Formula; Symmetry; Case; Functional; Remark; Result
gas-phase ligand exchange Hf(N(CH3)2)4 + AlH(CH3)2 → HfH(N(CH3)2)3 + Al(N(CH3)2)(CH3)2; -; -; PBE0-D3(BJ)//ωB97X-D3(BJ); not checked against measurements; reaction enthalpy at 298 K -0.2 kJ/mol
B substituting for Si at the coincidence interface of B20 CoSi(001) with N-terminated TiN(111); -; one solute atom per 1.15 nm², matched at 6:15 surface cells, rotated by 0°, TiN strained by 1.5% and -2.4%; PBEsol; "the same calculation in r2SCAN missed its lab check; an idealized interface, with no sites tried inside the TiN; the interface was relaxed in a higher electronic state"; Rice-Wang change in the work of separation per solute atom (negative if embrittling) (solute on the CoSi fracture surface) 0.41 eV
antipolar orthorhombic (Pbca) HfO2 with La on 9.38% of the cation sites and P on 9.38% of the cation sites; -; stress-free, one quasi-random Hf26La3P3O64 cell; r2SCAN+rVV10; -; "mean Bader charge of La 2.16 e; mean Bader charge of Hf 2.72 e; mean Bader charge of P 3.77 e; mean Bader charge of O -1.38 e"
GaAlAs₂ in the P-4m2 structure with 12.5% Cd occupancy of the Ga sublattice (1.4×10²¹ cm⁻³); -; ordered alloy, periodic array of neutral dopants, at the undoped r2SCAN lattice, no spin-orbit coupling; HSE06 on r2SCAN geometries; not checked against measurements; "number of free holes per dopant 1; calculated band gap of the undoped host 1.824 eV"
P on Ti's site in amorphous TiB2; -; mean over sites; RPBE on r2SCAN geometries; "not checked against measurements; a learned potential made the glass; some hops differ from the host atom's; only 2 sites gave a value; sites were chosen for an easy hop of the host's atom"; binding energy to a neighbouring Ti vacancy (positive if they attract) 0.18 eV
AlCl₃ on Al/Ni-terminated NiAl(110) with 22.4 preadsorbed Ni atoms per nm²; -; 0.94 nm² cell; r2SCAN+rVV10//rev-vdW-DF2; "the same calculation in rev-vdW-DF2 missed its lab check on clean surfaces; the surface itself rearranges; may include the slab's own magnetism; the program warned about an electronic state; the layer rearranges into a higher form than its reference, and a lower one may exist"; "adsorption energy (negative if bound) -3.23 eV; change in adsorption energy from the clean surface (positive if weaker) -1.40 eV"
reaction RhCp(CO)2* + O* → Rh(CO)2* + cyclo[CH(O)CHCHCHCH]* on Rh(211); -; -; harmonic transition-state theory on optB88-vdW//rev-vdW-DF2; "the same calculation in rev-vdW-DF2 missed its lab check on barriers; the barrier may be far too high, as the path may not begin at the reactant's lowest pose"; log10 of the backward rate constant in s⁻¹ (300 °C, per site at unit coverages) 4.7
AlF3; -; recoiling Al atom, α-AlF3 structure, bonded to 6 F, 176-atom cell at 0 K, kicked about 3° off [10-10], 40° from pointing at a bonded neighbour, on a line that passes 1.1 Å from the F atom 1.4 Å ahead, one trajectory after a recoil of 81 eV; r2SCAN molecular dynamics; -; "potential energy over the perfect crystal's (at 408.01 fs) 24.09 eV; potential energy over the perfect crystal's (at 610.06 fs) 16.88 eV"
InAl3P4; P-43m; interstitial Pt, an ordered alloy; DD-RSH-CAM; "a lower state may be missing; this method missed its lab check"; lowest stable charge 0.00 e
uncovered RuAl(110) substrate; -; recoil ejection of Ru from the surface, kick along the outward normal to the Ru atom, which has 4 Ru-Ru and 6 Ru-Al bonds to the surface and is outermost, 1.00 nm² cell at 0 K, one trajectory after a recoil of 7.863 eV; r2SCAN molecular dynamics; -; "rise of the Ru (at 14.7 fs) 0.56 Å; rise of the Ru (at 27.36 fs) 1.00 Å; rise of the Ru (at 44.26 fs) 1.54 Å; rise of the Ru (at 63.91 fs) 2.07 Å; rise of the Ru (at 83 fs) 2.50 Å; rise of the Ru (at 114.17 fs) 3.05 Å"
iridium (100) surface with adsorbed CH₃C; -; 1.19 nm² cell; rev-vdW-DF2; "at best metastable in rev-vdW-DF2; a forced packing, past saturation"; mean formation energy per adsorbate (11.8 per nm², against CH4(g) and H2(g)) 1.93 eV
Ru; P6₃/mmc, hexagonal; substitutional Al-Ti pair (both on Ru sites), 96-site supercell, 5.05 Å apart, on lattice sites 5.06 Å apart, sharing 1 host neighbour; RPBE on rescaled r2SCAN geometries; the same calculation in r2SCAN missed its lab check on indium's pairs in Cu and Ag; binding energy (positive if they attract) 0.039 eV
the intermediate in the aqueous cleavage of the Zn-O bond of Zn(OH)(H2O)2-OSn(OH)3 (a cluster model of an oxide of In, Ga, Zn or Sn, such as IGZO or ITO) by HF; -; "3 further explicit waters, etchant at 1 mol/L, a path on which the metal first binds the new group; at this point: with the bond whole and a new group other than water on the metal"; B3LYP-D4/C-PCM; -; angle between the new bond and the bond to the leaving group 96 degrees
HfO₂; Pca2₁, orthorhombic; Si-Si pair (SiHf–SiHf), charge -2, C1 symmetry, local vibrational mode: the highest of 7; RPBE at r2SCAN's lattice; its lab check passed, but had no case like this; harmonic wavenumber 943 cm-1
untwisted (0°) bilayer GaSe under in-plane interlayer translation from AbbA BccB to AbbA CaaC; -; at +2% biaxial strain, sites lettered from the bottom, anions in capitals; LDA; the same calculation in r2SCAN+rVV10 missed its lab check; width of a shear domain wall (Frenkel-Kontorova model) 3.87 nm
PtAl₂; Fm3̄m, cubic; fluorite-type structure, in shear on (110) along [1-10], other stresses relaxed; r2SCAN; -; "strain normal to the plane (at 1.4% shear strain) 0.0 %; strain normal to the plane (at 3.5% shear strain) 0.1 %; strain normal to the plane (at 7% shear strain) 0.3 %; strain normal to the plane (at 10.5% shear strain) 0.6 %"
wurtzite AlN; P63mc; O on N's site, net spin 1 μB at charge 0 and 0 μB at charge -1; r2SCAN; "one charge is never the lowest (negative U); one vibration describes it poorly; from an extrapolated curve; such values missed their lab check"; Huang Rhys factor (charge -1, from the geometry of charge 0) 30
tetragonal rutile SnO₂; -; Tc replacing Sn (TcSn), net spin 1 μB at charge +2 and 2 μB at charge +1; DD-r2SCAN; such values missed their lab check; "relaxation energy (charge +2, from the geometry of charge +1) 0.83 eV; Huang Rhys factor (charge +2, from the geometry of charge +1) 15; effective phonon energy (charge +2, along the +2/+1 configuration coordinate) 48 meV; relaxation energy (charge +1, from the geometry of charge +2) 0.82 eV; Huang Rhys factor (charge +1, from the geometry of charge +2) 15; effective phonon energy (charge +1, along the +2/+1 configuration coordinate) 48 meV"
short-circuited TiN(001)/KNbO₃(001)/TiN(001) heterostructure with KNbO₃ in the tetragonal P4mm phase; -; 16 cation planes thick, ending in NbO2 below and KO above, rock-salt TiN strained to fit the film, started as one domain, polarized toward the top interface, polarity named as it started; TASK on r2SCAN+rVV10 geometries; "the same calculation in HSE06 missed its lab check; the electrode is strained by up to 6.0%; the film split into two opposed domains, so its polarization and field are only means; carriers spilled into the film in r2SCAN+rVV10, so barriers and fields reflect a pinned band edge, not the interface; rough, as the potential in the film isn't linear"; "electron barrier (interface that the polarization points away from) -0.29 eV; electron barrier (interface that the polarization points toward) -0.59 eV; hole barrier (interface that the polarization points away from) 2.67 eV; hole barrier (interface that the polarization points toward) 2.98 eV"
a shorted capacitor of polar (Pca21) Hf0.5Zr0.5O2 (111) between Pt(111) electrodes; -; 6 cation planes thick, ordered alloy, fcc Pt strained to fit the film, abrupt single-domain model, polarization counted from cubic fluorite, with W in place of all the outermost cations and 1 O added for each outermost cation at its top interface, polarized away from the top interface; spin-polarized r2SCAN+rVV10 on geometries relaxed without spin; "the same calculation in HSE06 missed its lab check; an electrode reconstructed; sensitive to spin; the film became distorted at an interface"; "electron barrier (interface that the polarization points away from) 2.32 eV; electron barrier (interface that the polarization points toward) 2.38 eV; hole barrier (interface that the polarization points away from) 2.25 eV; hole barrier (interface that the polarization points toward) 2.20 eV"
amorphous InZnO_x (In/Zn = 1/2); -; "In atom (bonded to 6 O; 3.30 Å from the defect) at interstitial H (charge -1; as H on metal; nearest metals Zn at 1.6 Å, Zn at 1.7 Å, Zn at 3.2 Å, Zn at 3.2 Å and Zn at 3.2 Å)"; LAK on r2SCAN geometries; "such values missed their lab check, which had only other elements; a learned potential made the glass; usually not the lowest form at this charge"; quadrupole coupling C_Q of ¹¹⁵In 122 MHz
an O vacancy near the interface of SiO2 on GaN(1-100); -; 2.3 Å into the amorphous SiO2 from interface 1, at a site bonded to 2 Si; HSE06; one site in one model; "net spin moment (charge state +1) 1 μB; shortest distance across the vacancy, Si-Si (charge state +1) 4.00 Å; largest Hirshfeld spin of one atom, on Si (charge state +1) 0.63 μB"
Co₂Si; Pnma, orthorhombic; atomic site-swapping disorder, long-range order parameter 0.91, where 1 is ordered and 0 random, begun with parallel moments, atoms at rest, averaged over directions; r2SCAN + Kubo-Greenwood on PBEsol geometries; "not checked against measurements; may be somewhat high, as the method gives the perfect crystal a resistivity too; unreliable and perhaps mostly an artifact, as the method gives even the perfect crystal a sizable resistivity; the host has few or slow carriers, so it may be off severalfold; any ferromagnetism of this host is weak, and may not be real; this functional tends to overestimate metals' moments"; "residual resistivity of one spin channel alone (spin parallel to the starting moments) 130 μΩ cm; residual resistivity of one spin channel alone (spin antiparallel to the starting moments) 470 μΩ cm"
wurtzite InN; P63mc; Br on N's site, with the pure elements as reservoirs; HSE06; "an unsure finite-size correction; not checked against measurements"; "formation energy with Fermi level in mid gap -1.58 eV; most stable charge with Fermi level in mid gap 2 e; formation energy with Fermi level at valence band top (charge +2) -2.26 eV"
SiC; F4̄3m, cubic; substitutional B on the C site at the C core of a Lomer dislocation, Burgers vector 1/2⟨110⟩, line along ⟨110⟩, glide plane (001), core structure: 5/7 ring, one defect per 12.3 Å of line; HSE06 on r2SCAN geometries; "the same calculation in r2SCAN missed its lab check in Si; the crystal between the cell's cores is strongly sheared"; "binding energy to the dislocation (positive if they attract, Fermi level 0.34 eV above the valence band) 1.98 eV; binding energy to the dislocation (positive if they attract, Fermi level 2.18 eV above the valence band) 1.04 eV"
gaseous Si(NH2)(NMe2); -; name: amido(dimethylamido)silicon; G0W0@ωB97X-D3(BJ)//ωB97X-D3(BJ); -; "binding energy of occupied level 7 (counted from the highest, with levels of like energy grouped) 15.0 eV; binding energy of occupied level 8 (counted from the highest, with levels of like energy grouped) 15.7 eV; binding energy of occupied level 9 (counted from the highest, with levels of like energy grouped) 15.7 eV; binding energy of occupied level 10 (counted from the highest, with levels of like energy grouped) 17.1 eV"
Mg-Zr co-doped wurtzite AlN with 8.33% Mg and 8.33% Zr on the cation sites; -; (0001) film at -2% biaxial strain, one quasi-random Al40Mg4Zr4N48 cell, lowest unconstrained path found for polarization reversal in 48 formula units; r2SCAN; not checked against measurements; switching barrier 85.6 meV per formula unit
Ta₂AlC; P6₃/mmc, hexagonal; vacancy-mediated Hf diffusion, starting from Hf on Al's site and a vacancy of Al, whose lowest pair has Hf moved to Ta's site; r2SCAN; -; "magnetic moment of Hf (in the lowest state) 0 μB; relaxation volume (in the lowest state) 6.2 Å³; shortest Hf-C distance (in the lowest state) 2.23 Å; shortest Hf-Al distance (in the lowest state) 2.81 Å"
Ni(111) slab with an adatom; -; reaction Ni(CO)2* → Ni(CO)2(g) at the added Ni atom (originally bonded to 3 Ni), 1.30 nm² cell; r2SCAN+rVV10; not checked against measurements; desorption energy of the etch product 3.26 eV
α-cristobalite SiO2(101) with 4.9 single silanols per nm²; -; reaction O-H* + SiHMe3 → O-SiMe3* + H2 (first ligand exchange), 1.63 nm² cell; transition-state theory on rev-vdW-DF2//r2SCAN+rVV10; r2SCAN+rVV10 missed its lab check on barriers; "log10 of the rate constant of crossing the barrier in s⁻¹ (from the adsorbed state, 300 °C) -0.9; log10 of the rate constant of crossing the barrier in s⁻¹ (from the adsorbed state, 400 °C) 1.0"
amorphous mixed oxide of indium, gallium and zinc in the atomic proportions 10:1:1; -; "O atom (bonded to 4 In; 3.83 Å from the defect) at an O vacancy holding one H (charge -1; as H on metal; the missing O was bonded to 4 In; nearest metals In at 1.7 Å, In at 1.9 Å, In at 2.6 Å, In at 2.6 Å and In at 4.0 Å)"; LAK on r2SCAN geometries; "such values missed their lab check; a learned potential made the glass; it may ionize in a larger cell; metals trap two of the electrons, and in HSE06 such forms are almost never as stable as charge +1"; quadrupole coupling C_Q of ¹⁷O -3.10 MHz
amorphous mixed oxide of indium, gallium and zinc in the atomic proportions 1:1:2; -; "In atom (with a share of the trapped electrons; neighbours O at 2.07, 2.20, 2.23, 2.35 and 2.40 Å; nearest metal Zn at 3.02 Å; 1.93 Å from the defect) at an O vacancy (charge 0; the missing O was bonded to 2 In, 1 Ga and 1 Zn; nearest metals Ga at 1.6 Å, In at 1.9 Å, Zn at 2.3 Å, In at 2.7 Å and Ga at 3.0 Å)"; HSE06 on r2SCAN geometries; "such values missed their lab check, which had only other elements; a learned potential made the glass; includes a lasting rearrangement of the glass"; "quadrupole coupling C_Q of ¹¹⁵In 100 MHz; field-gradient asymmetry η 0.55"